{"compound": "BaCuSb", "space_group": "P6₃/mmc, #194", "method": "r2SCAN+rVV10", "highest mode slope [cm-1/GPa]": 6.9, "highest mode Gruneisen parameter": 2.10, "least Gruneisen parameter of modes from 50 cm-1": 0.3, "bulk modulus [GPa]": 51}
{"compound": "Zr₃Ni₄Ge₄", "space_group": "Immm, #71", "system": "holes", "method": "HSE06 + spin-orbit coupling", "highest power factor over relaxation time (300 K) [×10¹⁰ W/(m K² s)]": 4.5, "highest power factor over relaxation time (600 K) [×10¹⁰ W/(m K² s)]": 8.7, "highest power factor over relaxation time (900 K) [×10¹⁰ W/(m K² s)]": 8.6}
{"compound": "RbBe₂F₅", "space_group": "C2, #5", "method": "r2SCAN", "elastic constant (C11) [GPa]": 57.5, "elastic constant (C12) [GPa]": 14.6, "elastic constant (C13) [GPa]": 16.2, "elastic constant (C22) [GPa]": 40.1, "elastic constant (C23) [GPa]": 9.1, "elastic constant (C33) [GPa]": 27.4}
{"compound": "delafossite LaCuO₂", "system": "T = 600 K", "method": "r2SCAN", "cubic forces at classical thermal displacements percent of harmonic": 28, "four phonon percent of heat carrying phonons scattering": 29, "tunnelling percent of conductivity": 3}
{"compound": "monoclinic monocalcium gallate", "method": "r2SCAN", "mean on site force constant (Ca) [N/m]": 117, "mean on site force constant (Ga) [N/m]": 385, "mean on site force constant (O) [N/m]": 237}
{"compound": "BaSrZrO₄", "space_group": "I4mm, #107", "method": "r2SCAN", "refractive indices for light polarised (across c)": 1.996, "refractive indices for light polarised (along c)": 2.027}
{"compound": "CuAlSiSe₄", "space_group": "I-4, #82", "system": "electrons", "method": "HSE06 + spin-orbit coupling", "Seebeck coefficient at 900 K (doping 1e+18 per cm³) [μV/K]": -697, "Seebeck coefficient at 900 K (doping 1e+19 per cm³) [μV/K]": -499, "Seebeck coefficient at 900 K (doping 1e+20 per cm³) [μV/K]": -305, "Seebeck coefficient at 900 K (doping 1e+21 per cm³) [μV/K]": -140}
{"compound": "RhSiTe", "space_group": "P2₁/c, #14", "method": "HSE06 + spin-orbit coupling", "undoped Seebeck coefficient with scattering by density of states (600 K) [μV/K]": -430, "undoped Seebeck coefficient with scattering by density of states (900 K) [μV/K]": -182}
{"compound": "omega-hafnium metal", "method": "PBEsol + spin-orbit coupling", "phonon energy below which half of the resistivity at 77 K lies [meV]": 10}
{"compound": "TiGeO4", "space_group": "Cmmm", "method": "r2SCAN", "electronic permittivity": 5.38, "ionic permittivity": 50.7, "refractive index": 2.32, "birefringence": 0.267, "reflectance below the gap": 0.158, "electronic polarisability [Å³ per formula unit]": 8.40}
{"compound": "Zn₂SeS", "space_group": "P-4m2, #115", "method": "r2SCAN", "band edge's slope at 300 K (valence edge at a fixed lattice) [meV/K]": 0.17, "band edge's zero point shift (valence edge at a fixed lattice) [meV]": 42, "band edge's shift at 300 K (valence edge at a fixed lattice) [meV]": 74}
{"compound": "Y₂MgZrO₆", "space_group": "P2₁/c, #14", "method": "r2SCAN", "rms displacement at 298 K (Zr, a) [Å]": 0.062, "rms displacement at 298 K (Zr, b) [Å]": 0.061, "rms displacement at 298 K (Zr, c) [Å]": 0.062, "rms displacement at 298 K (O, a) [Å]": 0.079, "rms displacement at 298 K (O, b) [Å]": 0.076, "rms displacement at 298 K (O, c) [Å]": 0.085}
{"compound": "PdAg7", "space_group": "Fm-3m", "method": "r2SCAN", "superconducting temperature at other mu star (0.10) [K]": 0.00, "superconducting temperature at other mu star (0.16) [K]": 0.00}
{"compound": "Cu₂ZnSiSeS₃", "space_group": "Cm, #8", "system": "T = 600 K", "method": "r2SCAN", "lattice thermal conductivity [W/(m K)]": 3.0, "isotopically pure lattice thermal conductivity [W/(m K)]": 3.0, "lattice thermal conductivity in 100 nm grains [W/(m K)]": 1.7, "lattice thermal diffusivity [mm²/s]": 1.4, "isochoric heat capacity [MJ/(m³ K)]": 2.15, "heat capacity weighted anharmonic linewidth percent of frequency": 5.8}
{"compound": "AgCuPtO₄", "space_group": "C2/m, #12", "method": "r2SCAN", "mean phonon frequency [cm-1]": 340, "Debye temperature of the mean phonon frequency [K]": 653, "widest phonon gap [cm-1]": 0, "zero point energy [meV/atom]": 63.3, "isochoric specific heat at 298 K [J/(g K)]": 0.315}
{"compound": "Ag₂In₂SiSe₆", "space_group": "Cc, #9", "method": "r2SCAN+rVV10 and r2SCAN", "largest longitudinal e [C/m²]": 0.38, "largest longitudinal d [pC/N]": 9.0, "largest shear d [pC/N]": 13.1, "size of hydrostatic d [pC/N]": 2.8, "largest longitudinal g [mV m/N]": 86.2, "largest thickness coupling k2 [%]": 2.3}